Calculated properties

At the MACE-MPA-0 (machine-learned potential) level, Hf3ZrMo6Cr2 (space group R3m) shows a compression modulus of 180 GPa.

According to MS-B86bl, Cl6 Cs1 Ga1 Sn1 (space group P312, No. 149) has a calculated band gap of 3.11 eV.

According to EAM (force field), Co1 Ta2 (space group I4/mcm, No. 140) (ε_biax = +2% in the (110) plane) has a lowest optical phonon frequency at Γ (imaginary shown as negative) of 59.65 cm^-1.

According to hybrid DFT (HSE06), RuRh (space group P-6m2) has a calculated band gap of 0.00 eV.

According to WC, Ga2TeSSe (space group Cc) has an enthalpy of formation of -0.48 eV/atom.

According to HSE06+BSE, BaSeWO6 (space group P3) has a ground-state direct-exciton binding energy of 1.573 eV, a lowest dipole-allowed exciton energy of 3.665 eV and a refractive index at λ = 589 nm from the Bethe–Salpeter equation of 2.115.

Experiment gives Al0.5In0.5N (alloy, wurtzite, P63mc) an optical gap of 2.56 eV (film, sputtered on sapphire, degenerate n-type 10^20-10^21 cm-3, Burstein-Moss shifted). At the DFT (r2SCAN) level, Al1 In1 N2 (space group I-42d, No. 122) (-0.5% strain applied along the [001] axis) shows a calculated band gap of 1.83 eV.

At the DFT (r2SCAN) level, C1 Hf3 N3 Ta1 (space group Pmmm, No. 47) shows a N(E) within ~0.2 eV of EF of 0.299 states/eV per atom.

At the DFT-PBEsol level, Fe7 Pt1 (space group Im-3m, No. 229) (at the lattice parameters of Fe7Ni) shows a lowest optical phonon frequency at Γ (imaginary shown as negative) of 127.3 cm^-1.

At the AM05 level, Ag1 Cu2 Zn1 (space group P4/mmm, No. 123) shows an enthalpy of formation of -0.01 eV/atom.

According to DFT (r2SCAN), Be1 Mn3 Ta2 (space group R-3m, No. 166) has an enthalpy of formation of -0.06 eV/atom.

According to DFT (r2SCAN), S5 Sr4 Zn1 (space group I4/mmm, No. 139) has a directionally averaged hole effective mass (harmonic mean) of 0.871 m0.

At the DFT-PBEsol level, Al2 In1 N7 Sc4 (space group R3m, No. 160) shows a Debye temperature derived from elastic moduli of 785.4 K.

At the DFT-PBEsol level, TiCo2Ni (space group P4/mmm) shows a net magnetic moment μ of 0.42 Bohr magnetons per atom.

At the DFT-PBEsol level, LaAgMo2O8 (space group I-4) (at 10 GPa) shows a total (electronic + ionic) dielectric constant of 15.2.

At the DFT-PBEsol level, Cu1 Rh2 Si1 (space group Fm-3m, No. 225) shows an electron-phonon coupling constant λ of 0.144 and a mean free path le of conduction electrons at room temperature of 22.64 nm.

At the DFT-PBEsol level, LuIn2GaN4 (space group P3m1) (remark: doubtful) shows a total (electronic + ionic) dielectric constant of 12.7.

According to hybrid DFT (HSE06), Hf1 N2 Sc1 (space group R-3m, No. 166) has an enthalpy of formation of -2.00 eV/atom.

According to hybrid DFT (HSE06), LaIrAu (space group P-6m2) (remark: doubtful: it includes the strain energy of another functional's geometry) has an enthalpy of formation of -0.47 eV/atom.

At the HLE16 level, Ca2 Mg1 N2 (space group Cc, No. 9) shows a calculated band gap of 1.89 eV.

At the DFT (r2SCAN) level, Ba3 O9 Ti1 Zr2 (space group P-3m1, No. 164) (remark: doubtful) shows a directionally averaged hole effective mass (harmonic mean) of 1.261 m0.

At the r2SCAN+D3(BJ) level, Au1 In1 Te2 (space group P1, No. 1) shows a ρ of 7.678 g/cc, an avg. NN distance rNN of 2.717 Å, a lattice constant a of 4.406 Å, a lattice parameter b of 7.630 Å, a c-axis lattice parameter of 8.267 Å and a mean interatomic distance between indium and its 5 nearest neighbouring atoms of 2.902 Å.

At the PET-OMat-S (machine-learned potential) level, Ca2 O1 Se1 (space group I-42d, No. 122) (remark: without LO-TO splitting) shows a top zone-centre optical mode of 408 cm^-1.

At the PET-OMAD-S (machine-learned potential) level, Co2PtNiAlSi (space group I212121) shows a V/N of 13.2 A^3/atom.